Simulation summary

Q: What does HSE06 hybrid DFT give for monoclinic RhBa6S2I3 (No. 12)?
A: The computed electronic band gap is 0.00 eV.

Task: estimate the r2SCAN meta-GGA result for rhombohedral WV3Nb2 (No. 166).
Answer: computed electronic band gap 0.00 eV

Task: estimate the HSE06 hybrid DFT result for cubic Cu3PdN (No. 221).
Answer: computed electronic band gap 0.00 eV

Task: estimate the HSE06 hybrid DFT result for monoclinic MnSbSe2Cl (No. 12).
Answer: computed electronic band gap 2.03 eV

Q: What does HSE06 hybrid DFT give for triclinic MgZn4Se8O20 (No. 1)?
A: The computed electronic band gap is 3.29 eV.

Task: estimate the HSE06 hybrid DFT result for trigonal Bi4GeS7 (No. 164).
Answer: computed electronic band gap 1.26 eV

Q: What does HSE06 hybrid DFT give for orthorhombic Fe3Ba4S6F4 (No. 62)?
A: The computed electronic band gap is 2.13 eV.

Task: estimate the HSE06 hybrid DFT result for rhombohedral TiCr3Na3S8 (No. 166).
Answer: computed electronic band gap 1.78 eV

Q: What does HSE06 hybrid DFT give for monoclinic TiGaCsO4 (No. 8)?
A: The computed electronic band gap is 5.64 eV.

Q: What does HSE06 hybrid DFT give for monoclinic Cs3AsO3S (No. 11)?
A: The computed electronic band gap is 4.88 eV.

Task: estimate the r2SCAN meta-GGA result for tetragonal CuZrP (No. 129).
Answer: computed electronic band gap 0.00 eV

Task: estimate the HSE06 hybrid DFT result for orthorhombic ZnCaSrSb2 (No. 36).
Answer: computed electronic band gap 0.58 eV

Q: What does r2SCAN meta-GGA give for orthorhombic Al2VTi3 (No. 65)?
A: The computed electronic band gap is 0.00 eV.

Q: What does HSE06 hybrid DFT give for orthorhombic CdSr2BaO4 (No. 63)?
A: The computed electronic band gap is 3.64 eV.

Q: What does HSE06 hybrid DFT give for cubic Zn3Li4RbF12 (No. 204)?
A: The computed electronic band gap is 0.00 eV.

Q: What does HSE06 hybrid DFT give for orthorhombic MoCsF6 (No. 71)?
A: The computed electronic band gap is 2.25 eV.

Q: What does r2SCAN meta-GGA give for CsTlCeF6 (P312)?
A: The computed electronic band gap is 2.37 eV.

Task: estimate the HSE06 hybrid DFT result for monoclinic WBa5N5 (No. 12).
Answer: computed electronic band gap 0.54 eV

Q: What does r2SCAN meta-GGA give for Ca2Pd3Sn2 (R3m)?
A: The computed electronic band gap is 0.00 eV.

Task: estimate the r2SCAN meta-GGA result for tetragonal InCo2Mg2 (No. 127).
Answer: computed electronic band gap 0.07 eV

Q: What does HSE06 hybrid DFT give for monoclinic C14H10CdN12S2 (No. 15)?
A: The computed electronic band gap is 3.71 eV.

Q: What does HSE06 hybrid DFT give for tetragonal IrZrSr2O6 (No. 87)?
A: The computed electronic band gap is 0.24 eV.

Task: estimate the r2SCAN meta-GGA result for trigonal Zn2Sr2O2TeS (No. 156).
Answer: computed electronic band gap 1.14 eV

Task: estimate the HSE06 hybrid DFT result for trigonal CeLi2Br6 (No. 163).
Answer: computed electronic band gap 2.64 eV

Task: estimate the HSE06 hybrid DFT result for monoclinic YRbSi2O6 (No. 15).
Answer: computed electronic band gap 6.82 eV

Q: What does HSE06 hybrid DFT give for monoclinic N3H12FeP2O6F4 (No. 11)?
A: The computed electronic band gap is 4.24 eV.

Task: estimate the r²SCAN+U result for triclinic Ni3(SeO3)3·H2O (No. 2).
Answer: computed electronic band gap 3.43 eV

Q: What does HSE06 hybrid DFT give for tetragonal V4SbSe8 (No. 119)?
A: The computed electronic band gap is 0.00 eV.

Task: estimate the HSE06 hybrid DFT result for RhPtAg (P4/nmm).
Answer: computed electronic band gap 0.00 eV

Q: What does HSE06 hybrid DFT give for triclinic LuKP2S6 (No. 2)?
A: The computed electronic band gap is 3.63 eV.

Q: What does HSE06 hybrid DFT give for hexagonal Rh6LaGe3As (No. 187)?
A: The computed electronic band gap is 0.00 eV.

Q: What does HSE06 hybrid DFT give for Li2CaCeCl8 (P-1)?
A: The computed electronic band gap is 2.75 eV.